Simulation summary

r2SCAN meta-GGA gives Ta₂Si (I4/mcm) a square root of the c-axis mean-square displacement (MSD) of Ta at 298 K of 0.054 Å, a root-mean-square displacement of tantalum perpendicular to the c axis at 298 K of 0.054 Å, a square root of the c-axis mean-square displacement (MSD) of Si at 298 K of 0.056 Å and a root-mean-square displacement of silicon perpendicular to the c axis at 298 K of 0.058 Å.
r2SCAN meta-GGA gives Ca3Sc2(SeO3)6 (R-3c) a square root of the c-axis mean-square displacement (MSD) of Ca at 298 K of 0.109 Å, a root-mean-square displacement of calcium perpendicular to the c axis at 298 K of 0.094 Å, a square root of the c-axis mean-square displacement (MSD) of Sc at 298 K of 0.099 Å, a root-mean-square displacement of scandium perpendicular to the c axis at 298 K of 0.083 Å, a square root of the c-axis mean-square displacement (MSD) of Se at 298 K of 0.099 Å and a root-mean-square displacement of selenium perpendicular to the c axis at 298 K of 0.092 Å.
r²SCAN+rVV10 predicts that Cd₂As₃I (C2/c) has an rms vibrational amplitude of Cd in the a direction at 298 K of 0.131 Å, an rms vibrational amplitude of Cd in the b direction at 298 K of 0.132 Å, a square root of the c-axis mean-square displacement (MSD) of Cd at 298 K of 0.140 Å, an rms vibrational amplitude of As in the a direction at 298 K of 0.106 Å, an rms vibrational amplitude of As in the b direction at 298 K of 0.101 Å and a square root of the c-axis mean-square displacement (MSD) of As at 298 K of 0.099 Å.
r2SCAN meta-GGA predicts that chalcopyrite BeSiN₂ has a square root of the c-axis mean-square displacement (MSD) of Be at 298 K of 0.065 Å, a root-mean-square displacement of beryllium perpendicular to the c axis at 298 K of 0.064 Å, a square root of the c-axis mean-square displacement (MSD) of Si at 298 K of 0.046 Å, a root-mean-square displacement of silicon perpendicular to the c axis at 298 K of 0.048 Å, a square root of the c-axis mean-square displacement (MSD) of N at 298 K of 0.053 Å and a root-mean-square displacement of nitrogen perpendicular to the c axis at 298 K of 0.053 Å.
r²SCAN+U gives ZnCoF4 (P21/c) an rms vibrational amplitude of F in the a direction at 298 K of 0.108 Å, an rms vibrational amplitude of F in the b direction at 298 K of 0.114 Å and a square root of the c-axis mean-square displacement (MSD) of F at 298 K of 0.107 Å.
r2SCAN meta-GGA gives K3Sc3SnS8 (R-3m) a square root of the c-axis mean-square displacement (MSD) of S at 298 K of 0.097 Å and a root-mean-square displacement of sulfur perpendicular to the c axis at 298 K of 0.091 Å.
r2SCAN meta-GGA gives BaIn2Si3O10 (P21/m) an rms vibrational amplitude of Ba in the a direction at 298 K of 0.086 Å, an rms vibrational amplitude of Ba in the b direction at 298 K of 0.088 Å, a square root of the c-axis mean-square displacement (MSD) of Ba at 298 K of 0.077 Å, an rms vibrational amplitude of In in the a direction at 298 K of 0.071 Å, an rms vibrational amplitude of In in the b direction at 298 K of 0.071 Å and a square root of the c-axis mean-square displacement (MSD) of In at 298 K of 0.065 Å.
r2SCAN meta-GGA gives Cu₅Na₈O₁₀ (Cm) an rms vibrational amplitude of Na in the a direction at 298 K of 0.122 Å, an rms vibrational amplitude of Na in the b direction at 298 K of 0.159 Å, a square root of the c-axis mean-square displacement (MSD) of Na at 298 K of 0.114 Å, an rms vibrational amplitude of Cu in the a direction at 298 K of 0.106 Å, an rms vibrational amplitude of Cu in the b direction at 298 K of 0.082 Å and a square root of the c-axis mean-square displacement (MSD) of Cu at 298 K of 0.084 Å.
r²SCAN+rVV10 predicts that Zn₂Ag₂Ba₃P₄ (P-3m1) has a square root of the c-axis mean-square displacement (MSD) of P at 298 K of 0.108 Å and a root-mean-square displacement of phosphorus perpendicular to the c axis at 298 K of 0.087 Å.
r²SCAN+U gives MoVAlO₆ (P4₂nm) a square root of the c-axis mean-square displacement (MSD) of O at 298 K of 0.064 Å and a root-mean-square displacement of oxygen perpendicular to the c axis at 298 K of 0.068 Å.
r2SCAN meta-GGA gives Cr₃NiAg₂Se₈ (R-3m) a square root of the c-axis mean-square displacement (MSD) of Se at 298 K of 0.100 Å and a root-mean-square displacement of selenium perpendicular to the c axis at 298 K of 0.100 Å.
r2SCAN meta-GGA gives AlNiDy₃S₇ (P6₃) a square root of the c-axis mean-square displacement (MSD) of Dy at 298 K of 0.088 Å, a root-mean-square displacement of dysprosium perpendicular to the c axis at 298 K of 0.089 Å, a square root of the c-axis mean-square displacement (MSD) of Ni at 298 K of 0.091 Å, a root-mean-square displacement of nickel perpendicular to the c axis at 298 K of 0.090 Å, a square root of the c-axis mean-square displacement (MSD) of Al at 298 K of 0.076 Å and a root-mean-square displacement of aluminum perpendicular to the c axis at 298 K of 0.091 Å.
r2SCAN meta-GGA predicts that orthorhombic NaClO4 (Cmcm) has an rms vibrational amplitude of O in the a direction at 298 K of 0.174 Å, an rms vibrational amplitude of O in the b direction at 298 K of 0.153 Å and a square root of the c-axis mean-square displacement (MSD) of O at 298 K of 0.176 Å.
r²SCAN+U gives SnNiF₆ (R-3) a square root of the c-axis mean-square displacement (MSD) of Ni at 298 K of 0.081 Å, a root-mean-square displacement of nickel perpendicular to the c axis at 298 K of 0.087 Å, a square root of the c-axis mean-square displacement (MSD) of Sn at 298 K of 0.076 Å, a root-mean-square displacement of tin perpendicular to the c axis at 298 K of 0.082 Å, a square root of the c-axis mean-square displacement (MSD) of F at 298 K of 0.116 Å and a root-mean-square displacement of fluorine perpendicular to the c axis at 298 K of 0.112 Å.
r2SCAN meta-GGA predicts that Ba2Zn2As2O (C2/m) has an rms vibrational amplitude of Ba in the a direction at 298 K of 0.097 Å, an rms vibrational amplitude of Ba in the b direction at 298 K of 0.105 Å, a square root of the c-axis mean-square displacement (MSD) of Ba at 298 K of 0.102 Å, an rms vibrational amplitude of Zn in the a direction at 298 K of 0.097 Å, an rms vibrational amplitude of Zn in the b direction at 298 K of 0.095 Å and a square root of the c-axis mean-square displacement (MSD) of Zn at 298 K of 0.113 Å.
r²SCAN+U gives CrFeCoO₄ (Imma) an rms vibrational amplitude of Co in the a direction at 298 K of 0.065 Å, an rms vibrational amplitude of Co in the b direction at 298 K of 0.066 Å, a square root of the c-axis mean-square displacement (MSD) of Co at 298 K of 0.067 Å, an rms vibrational amplitude of Fe in the a direction at 298 K of 0.062 Å, an rms vibrational amplitude of Fe in the b direction at 298 K of 0.063 Å and a square root of the c-axis mean-square displacement (MSD) of Fe at 298 K of 0.062 Å.